With ωB97M-V without VV10//ωB97X-D3(BJ), we obtain for gaseous BF3(PMe3) (name: trifluoro(trimethylphosphine)boron) a net dipole moment of 7.06 D. Calculations on an isolated pair of neutral As and Sn atoms (lowest electronic state found, positive if the Sn end is positive) with scalar-relativistic r2SCAN yield a dipole at 0.3 Å internuclear separation of 0.38 D, a dipole at 0.35 Å internuclear separation of -1.39 D, a dipole at 0.4 Å internuclear separation of -1.02 D, a dipole at 0.45 Å internuclear separation of -1.88 D, a dipole at 0.5 Å internuclear separation of -1.40 D and a dipole at 0.6 Å internuclear separation of 0.93 D. With PBE0-D3(BJ), we obtain for gaseous GaCl2(OtBu) a permanent electric dipole moment of 2.40 D, an orbital energy of the HOMO of -8.42 eV, a calculated HOMO-LUMO energy gap of 6.89 eV, a zero-point energy (ZPE) of 337.3 kJ/mol, a standard absolute molar entropy, 298 K of 438 J/(mol K) and a harmonic frequency of the mode with the highest IR intensity of 998 1/cm. Calculations on gaseous TiCp2H2 with PBE0-D3(BJ) yield a permanent electric dipole moment of 1.85 D, an orbital energy of the HOMO of -6.95 eV, a calculated HOMO-LUMO energy gap of 5.24 eV, a zero-point energy (ZPE) of 480.0 kJ/mol, a standard absolute molar entropy, 298 K of 418 J/(mol K) and a harmonic frequency of the mode with the highest IR intensity of 1666 1/cm. Calculations on gaseous MgF(NH2) (name: amidofluoromagnesium) with ωB97M-V without VV10//ωB97X-D3(BJ) yield a net dipole moment of 2.05 D. Calculations on a free pair of neutral titanium and osmium atoms (lowest electronic state found, positive if the Os end is positive) with scalar-relativistic r2SCAN yield a dipole at 0.3 Å internuclear separation of -0.24 D, a dipole at 0.35 Å internuclear separation of 0.88 D, a dipole at 0.4 Å internuclear separation of 0.65 D, a dipole at 0.45 Å internuclear separation of -2.41 D, a dipole at 0.5 Å internuclear separation of -0.86 D and a dipole at 0.6 Å internuclear separation of -0.50 D. Calculations on gaseous MoCl5(PMe3) with PBE0-D3(BJ) yield a permanent electric dipole moment of 5.70 D, an orbital energy of the HOMO of -7.08 eV, a calculated HOMO-LUMO energy gap of 2.59 eV, a zero-point energy (ZPE) of 320.0 kJ/mol, a standard absolute molar entropy, 298 K of 553 J/(mol K) and a harmonic frequency of the mode with the highest IR intensity of 371 1/cm. Calculations on gaseous CoCl2(NMe3) (name: dichloro(trimethylamine)cobalt) with ωB97M-V without VV10//ωB97X-D3(BJ) yield a net dipole moment of 6.35 D.